According to r2SCAN, an In atom (neighbours O at 2.09, 2.17, 2.19, 2.20, 2.33 and 2.60 Å; nearest metal Ga at 3.13 Å; 4.62 Å from the defect) at an O vacancy (charge +1; the missing O was bonded to 1 In, 1 Ga and 2 Zn; nearest metals Ga at 1.8 Å, Zn at 2.1 Å, Zn at 2.1 Å, In at 2.7 Å and In at 3.2 Å) in amorphous InGaZnO4 (remark: not checked against measurements; a learned potential made the glass; this method's Ga and In couplings were 30 to 70% too small in two measured radicals; the isotropic part lacks core polarization; this form is never the stable one in HSE06) has a Fermi contact term for ¹¹⁵In of 49.5 MHz, a ¹¹⁵In A-tensor principal value (smallest by absolute value) of 48.1 MHz, a ¹¹⁵In A-tensor principal value (middle by absolute value) of 48.4 MHz and a principal ¹¹⁵In hyperfine coupling constant of greatest magnitude of 51.9 MHz.